DFT results

Q: What does RPBE give for Si_i in HfSi [Pnma, No. 62] (remark: the same calculation in r2SCAN missed its lab check on diffusion in compounds)?
A: The migration barrier along the a axis is 0.96 eV, the activation energy for diffusion along a (formation + migration), stoichiometric crystal at 300 °C is 5.40 eV, the Em along b is 1.53 eV, the b-axis diffusion activation energy, E_f + Em, stoichiometric crystal at 300 °C is 5.97 eV, the migration barrier along c is 1.53 eV and the Ea of diffusion along [001], formation energy included, stoichiometric material at 300 °C is 5.97 eV.

Q: What does ωB97M-V//ωB97X-D3(BJ) give for the gas-phase dissociation Si(SiH3)Cl⁻ → Si(SiH3)⁻ + Cl (remark: not checked against measurements)?
A: The dissociation energy at 0 K is 4.31 eV.

Q: What does binary-encounter-Bethe (BEB) theory on Hartree-Fock orbitals with an ωB97M-V threshold give for gaseous AlPhCl2 (name: dichloro(phenyl)aluminium) (remark: not checked against measurements)?
A: The total electron-impact ionization cross section Q_ion(70 eV) is 20.6 Å², the total electron-impact ionization cross section Q_ion(100 eV) is 19.9 Å², the total electron-impact ionization cross section Q_ion(200 eV) is 15.5 Å², the total electron-impact ionization cross section Q_ion(500 eV) is 8.99 Å² and the total electron-impact ionization cross section Q_ion(1000 eV) is 5.42 Å².

Task: estimate the rev-vdW-DF2 result for the band of the rock of CH3 bonded to O (6 modes per cell) at the reacting site after the step O-H* + Hf(OMe)4 → O-Hf(OMe)3* + MeOH on (101)-oriented alpha-cristobalite SiO2 with 4.9 Q3 Si-OH surface sites per nm² (1.6 nm² surface cell) (remark: not checked against measurements; the product may have lower forms).
Answer: IR intensity per cell from the dynamic dipole normal to the surface 6.4 km/mol

Q: What does r2SCAN meta-GGA give for a Ga atom (bonded to 4 O; 3.73 Å from the defect) at an O vacancy holding two H (charge 0; as two H on metals; the missing O was bonded to 1 In, 2 Ga and 1 Zn; nearest metals Zn at 1.9 Å, Ga at 2.0 Å, In at 2.2 Å, Ga at 3.0 Å and Ga at 3.2 Å) in amorphous In-Ga-Zn oxide (In:Ga:Zn = 1:2:1) (remark: such values missed their lab check; a learned potential made the glass; includes a lasting rearrangement of the glass)?
A: The ⁷¹Ga quadrupole coupling C_Q (eQV_zz/h) is 39.0 MHz and the quadrupole asymmetry parameter η is 0.28.

Q: What does rev-vdW-DF2 give for the reaction Si2H6* → 2 SiH3* on Si-terminated tetragonal MoSi2(112) precovered with 12.1 O per nm² (1.24 nm² cell) (remark: not checked against measurements; the surface itself rearranges; the layer has a lower arrangement that the search missed; may include a further rebuilding of the surface)?
A: The reaction energy at infinite separation of the adsorbed species is 0.11 eV.

Task: estimate the r2SCAN+rVV10//rev-vdW-DF2 result for the reaction Al(iPr-amd)Cl2* → Al(iPr-amd)Cl* + Cl* on Al/Co-terminated CoAl(110) (iPr-amd: N,N'-diisopropylacetamidinate) (remark: this method puts whole depositions too far uphill; the program warned about an electronic state; the slab's lower magnetic state isn't used).
Answer: reaction energy at infinite separation of the adsorbed species -0.68 eV

Q: What does DFT (PBEsol) give for oxygen-deficient Al-doped rutile TiO2 (2 Ti-site Al and 1 O vacancy in 8 f.u.) (lowest-energy config. found, (110) film, ε_biaxial = 0%, SG Cm, ideal rutile axes a ≤ b) (remark: not checked against measurements; undoped rutile TiO2 comes out much too soft; includes local shifts around the defects)?
A: The mean polar off-centring of titanium along the a axis is 0.043 Å, the average b-axis polar displacement of titanium atoms is 0.043 Å, the polar displacement parallel to c averaged over titanium sites is 0.045 Å and the ionic contribution to the polarization based on formal charges is 13.7 μC/cm2.

Q: What does scalar-relativistic r2SCAN give for an isolated pair of neutral Ne and Sn atoms (lowest electronic state found, positive if the Sn end is positive)?
A: The dipole at 1.8 Å internuclear separation is -2.36 D, the dipole at 2 Å internuclear separation is -1.78 D, the dipole at 2.2 Å internuclear separation is -1.29 D, the dipole at 2.4 Å internuclear separation is -0.90 D, the dipole at 2.6 Å internuclear separation is -0.60 D and the dipole at 2.8 Å internuclear separation is -0.40 D.

Q: What does LAK on r2SCAN geometries give for an In atom (with a share of the trapped electrons; neighbours O at 2.14, 2.23, 2.24, 2.38 and 2.63 Å; nearest metal In at 2.80 Å; 5.23 Å from the defect) at an O vacancy holding one H (charge -1; as H on metal; the missing O was bonded to 2 In and 2 Ga; nearest metals Ga at 1.8 Å, Ga at 2.3 Å, In at 2.5 Å, Zn at 3.4 Å and In at 3.5 Å) in InGaZnO4 (amorphous, quench rate = 270 K/ps) (remark: such values missed their lab check, which had only other elements; a learned potential made the glass; the structure isn't a minimum in HSE06; it may ionize in a larger cell; metals trap two of the electrons, and in HSE06 such forms are almost never as stable as charge +1; includes a lasting rearrangement of the glass)?
A: The C_Q(¹¹⁵In) is -317 MHz and the quadrupole asymmetry parameter η is 0.73.

Q: What does r2SCAN+rVV10 give for AlCl3/chlorinated m-HfO2(-111) with 2.3 terminal + 6.9 bridging Cl nm⁻² (adsorbed without dissociation, 0.76/nm²) (remark: not checked against measurements; counts from the monomer, though the vapour can be largely dimers)?
A: The adsorption energy E_ads (negative = exothermic) is -1.00 eV.

Task: estimate the rev-vdW-DF2 result for the reaction CH3CH* → CH3C* + H* on Al/Ir-terminated IrAl(110) (remark: not checked against measurements).
Answer: reaction energy at infinite separation of the adsorbed species -0.49 eV

Q: What does r2SCAN+rVV10//rev-vdW-DF2 give for WF3(ads) on Si-terminated WSi2(112), tetragonal phase (remark: the same calculation in rev-vdW-DF2 missed its lab check on binding energies; some starts fell apart, so it may be short-lived)?
A: The Gibbs free energy change on adsorption (harmonic) at 200 °C and 10 Pa is -2.62 eV, the Gibbs free energy change on adsorption (harmonic) at 300 °C and 10 Pa is -2.33 eV and the Gibbs free energy change on adsorption (harmonic) at 400 °C and 10 Pa is -2.04 eV.

Q: What does r2SCAN+rVV10 give for the removal of one surface atom as NH3(g) on Si3N4(10-10) (β phase, clean surface + 6.8 adsorbed HCl per nm²) (1.32 nm² supercell) (remark: not checked against measurements; a rebuilt layer, which a real surface needn't reach; an upper bound)?
A: The energy of removal at the most favourable site found, using surface ligands where any are needed is 5.68 eV.

Task: estimate the HSE06-D3(BJ)//r2SCAN+rVV10 result for the etch step (*Ge)GeH3 + H(g) → *Ge• + GeH4(g) (H• breaking the last Ge-Ge back bond; once the site has reacted with 2 H2) on Ge(111), with one H on each top Ge atom (1.25 nm² cell) (remark: this method missed its lab check on barriers; no saddle was found; semilocal DFT tends to lower or remove radicals' barriers).
Answer: overall barrier height (greatest energy of any state above any preceding one, desorption steps included) 0.36 eV

Task: estimate the scalar-relativistic LDA result for an isolated pair of neutral Ag and Ir atoms (lowest electronic state found, head-on collision, by centre-of-mass energy) (remark: not checked against measurements).
Answer: minimum internuclear distance at a collision energy of 300 eV 0.972 Å, minimum internuclear distance at a collision energy of 1000 eV 0.739 Å and minimum internuclear distance at a collision energy of 3000 eV 0.544 Å

Task: estimate the r2SCAN + transition-state theory result for interstitial H in amorphous In-Ga-Zn oxide (In:Ga:Zn = 1:3:6) (154-atom sample no. 4) (remark: a learned potential made the glass; the activation energy is too high, to judge by measurements).
Answer: Ea from an Arrhenius fit of the defect diffusivity over 100–400 °C, charge state +1 0.94 eV and log D0 (base 10, D0 in cm²/s) from the Arrhenius relation D = D0 exp(-Ea/kT), q = +1, 100 to 400 °C -1.6

Task: estimate the rev-vdW-DF2 result for an adlayer of AlCl on Mo(110) (1.12 nm² cell) (remark: lies above a mixture of thinner and denser layers in rev-vdW-DF2).
Answer: φ (coverage 3.6 nm⁻²) 5.29 eV and average Bader charge per adsorbate at a coverage of 3.6 nm⁻² 0.31 e

Q: What does r2SCAN+rVV10 give for 3-atom Ag nucleus on a Ru(0001) substrate (minimum-energy piled-up or vertical arrangement) (remark: the program warned about an electronic state; the heaped form may be barely stable, or a saddle)?
A: The shortest Ag-Ag distance in the cluster is 2.66 Å, the d_min to surface Ru is 2.73 Å, the Bader net charge on the supported cluster (positive = electron-deficient) is 0.01 e, the cluster-projected net spin moment, Hirshfeld scheme is 0.0 μ_B and the E_adh, frozen free-cluster reference (positive = bound) is 5.06 eV.

Task: estimate the B2GP-PLYP-D3(BJ)//ωB97X-D3(BJ) result for dissociative electron ionisation of an isolated NbO2Cl molecule giving neutral NbOCl, O⁺ and 2 outgoing electrons (remark: not checked against measurements).
Answer: thermochemical reaction threshold ΔE(0 K) 20.57 eV

Q: What does r2SCAN-D4//PBE0-D3(BJ) give for the gas-phase reaction SiMe3(nBu) → SiMe3 + nBu?
A: The BDE_298 is 337.6 kJ mol⁻¹.

Task: estimate the r2SCAN ΔSCF on r2SCAN+rVV10 geometries result for a C atom (in C6H15InN; bonded to 3 H and N; one of 2 alike) of reacted (3-dimethylaminopropyl)dimethylindium (split into C6H15InN (on Cu) and CH3 (on Cu)) on pristine Cu(111) (surface coverage 1.14 nm⁻²) (remark: its lab check passed, but had no case like this; other products may be lower).
Answer: C 1s binding energy (referenced to the Fermi level, calibrated to one measured line) 285.69 eV

Task: estimate the r2SCAN+rVV10//rev-vdW-DF2 result for N2H4 adsorbed on Mo/N-terminated β-Mo2N(001) (remark: the same calculation in rev-vdW-DF2 missed its lab check).
Answer: E_ads (negative if bound) -1.91 eV and formation energy relative to NH3(g) and H2(g) 0.14 eV

Q: What does ωB97M-V//ωB97X-D3(BJ) give for the OAc⁻ + Ir(OAc) fragmentation channel in DEA to gaseous Ir(OAc)2 (remark: not checked against measurements; a ground state's spin is unsure)?
A: The thermochemical reaction threshold ΔE(0 K) is 1.89 eV.

Q: What does HSE06 (partly with r2SCAN force constants) + T-matrix and Boltzmann transport give for Pt_Si in 4H-SiC (4H, hex. Si site, net charge +2, excl. free-carrier scattering, orientation avg.) (remark: the same calculation in r2SCAN missed its lab check on dopants that give free carriers; the defect's scattering is probably a little low; rough, as it's largely extrapolated to long waves; from a small supercell, whose images affect the defect strongly)?
A: The κph (T = 300 K, n_def = 1 × 10²¹ cm⁻³) is 37.7 W/m·K.

Q: What does HSE06 hybrid DFT give for Ar_i in molybdenite (MoS2) [P63/mmc, No. 194] (remark: a lower state may be missing; this method missed its lab check)?
A: The single stable charge state of the dopant is 0.00 e.

Task: estimate the HSE06 hybrid DFT result for N-doped amorphous In-Ga-O (one N_O, In:Ga = 3:1) (at an O site with original In–O bond lengths of 2.14, 2.19 and 2.28 Å, EF at the CBM, referenced to ½N2 and ½O2) (remark: a learned potential made the glass; not checked against measurements, and a related check on crystals missed; one site in one model).
Answer: defect formation energy E^f[X^q] for q = +1 4.76 eV and defect formation energy E^f[X^q] for q = -1 4.20 eV

Q: What does ωB97M(2)//PBE0-D3(BJ) give for the gas-phase reaction InEt2(hmds) + HF → InEtF(hmds) + C2H6 (hmds: bis(trimethylsilyl)amido) (remark: not checked against measurements; the barrier from the reactants' complex may be much higher)?
A: The enthalpy of activation at 298 K (one step, relative to separated reactants) is 17.6 kJ mol⁻¹.

Task: estimate the rev-vdW-DF2 result for solid Ru(C5H3BrI)(C5H5) (C5H3BrI has SMILES Brc1c[cH-]cc1I) (molecular crystal, space group P212121, 4 formula units per primitive cell, hypothetical packing copied from the Fe analogue) (remark: this method missed its lab check on differences between like compounds; this functional's sublimation energies depend on the pseudopotentials).
Answer: electronic sublimation energy (no vibrational corrections) 104.2 kJ mol⁻¹, subl. enthalpy (298 K) 99.4 kJ mol⁻¹, energy required to separate the crystal into isolated molecules frozen at their crystal geometry 106.2 kJ mol⁻¹ and ΔE_relax (isolated molecule, crystal geometry → optimized geometry) -2.0 kJ mol⁻¹

Task: estimate the ωB97X-D3(BJ) result for the reaction of Ga(CH3)3 with H2O2 to form Ga(CH3)2(OOH) and CH4 in the gas phase.
Answer: Ga–C bond distance (reacting bond, first reactant) 1.97 Å, Ga-C Mayer BO (reacting bond, reactant 1) 1.03, net charge on the Ga atom in reactant 1 by Hirshfeld partitioning 0.52 e, internuclear distance of the reacting H–O bond in the second reactant 0.97 Å and Mayer's bond order for the reacting hydrogen-oxygen bond in the second-listed reactant 0.98

Task: estimate the PBE0-D3(BJ)/SMD//B3LYP-D4 with no outer waters result for the displacement of H2O from [Ir(NH3)(H2O)5]³⁺ by NH3 to form [Ir(NH3)2(H2O)4]³⁺ in aqueous solution (remark: the same calculation in ωB97M-V/SMD missed its lab check; the method's mean absolute error on like measurements is 8.8 log units).
Answer: log10 of the association constant at 25 °C 16.0

Task: estimate the scalar-relativistic CCSD(T) result for an isolated Ga⁰–Au⁰ atom pair (lowest-energy state found, with respect to the isolated atoms) (remark: not checked against measurements).
Answer: interaction energy at a separation of 1.5 Å 17.36 eV, interaction energy at a separation of 1.6 Å 9.601 eV, interaction energy at a separation of 1.8 Å 1.426 eV, interaction energy at a separation of 2 Å -1.832 eV and interaction energy at a separation of 2.2 Å -2.981 eV